Calculated properties

We ran DFT (LDA) on HfZrN2 in P-6m2 and found that its mean density of states in a window of roughly ±0.4 eV centred on EF is 0.253 states/eV per atom. We ran r²SCAN+rVV10 on RuTiBa2O6 in P4/mmm and found that its mean density of states in a window of roughly ±0.4 eV centred on EF is 0.167 states/eV per atom, its DOS spin polarization near EF is -53.63 % and its largest on-site spin moment is 1.389 Bohr magnetons. We ran DFT-PBEsol on Mo2Nb2Hf2C5 in Cm and found that its mean density of states in a window of roughly ±0.4 eV centred on EF is 0.351 states/eV per atom. We ran DFT-PBEsol on Sn3SiGe2 in Imm2 and found that its mean density of states in a window of roughly ±0.4 eV centred on EF is 0.131 states/eV per atom. When Nb4AlC3 in P63/mmc is calculated with DFT-PBEsol, the mean density of states in a window of roughly ±0.4 eV centred on EF is 0.293 states/eV per atom. We ran rev-vdW-DF2 on MoZrSeTe3 in Pm and found that its mean density of states in a window of roughly ±0.4 eV centred on EF is 0.429 states/eV per atom. When Ti3AlC in Pm-3m is calculated with DFT-PBEsol, the mean density of states in a window of roughly ±0.4 eV centred on EF is 0.663 states/eV per atom. When AlOs2W in Fm-3m is calculated with DFT-r2SCAN (remark: doubtful), the mean density of states in a window of roughly ±0.4 eV centred on EF is 0.630 states/eV per atom. When an antimony substitutional on silicon in B27 TiSi (1 in 16) is calculated with DFT-PBE, the mean density of states in a window of roughly ±0.4 eV centred on EF is 0.445 states/eV per atom. When neutral antisite selenium on the sulfur sublattice (next to 1 Nb and 2 W) in a sheet of WNbS2Se2 (36-atom cell) is calculated with DFT-r2SCAN, the mean density of states in a window of roughly ±0.4 eV centred on EF is 0.440 states/eV per atom. We ran DFT-PBEsol on NbZrHf2N4 in Cmmm and found that its mean density of states in a window of roughly ±0.4 eV centred on EF is 0.351 states/eV per atom. We ran DFT-r2SCAN on In2Bi in P-6m2 and found that its mean density of states in a window of roughly ±0.4 eV centred on EF is 0.446 states/eV per atom. When ordered Sn0.2Si0.3Ge0.5 in Cm is calculated with DFT-PBE, the mean density of states in a window of roughly ±0.4 eV centred on EF is 0.087 states/eV per atom. When Mo substituting for Ti in Ti2CN in R-3m (1 in 14) is calculated with DFT-PBE, the mean density of states in a window of roughly ±0.4 eV centred on EF is 0.309 states/eV per atom. When neutral antisite boron on the arsenic sublattice (site 5 of 6) in GaB2As3 in P3m1 (36-atom cell) is calculated with DFT-r2SCAN, the mean density of states in a window of roughly ±0.4 eV centred on EF is 0.122 states/eV per atom. When a chlorine substitutional on oxygen in CuO in P42/mmc (1 in 16) is calculated with DFT (LDA), the mean density of states in a window of roughly ±0.4 eV centred on EF is 0.565 states/eV per atom.